Calculated properties

We ran MS2 on MnAu3B2C2 [P-6m2] and found that its density of states within about 0.2 eV of the Fermi level is 0.426 states/eV per atom.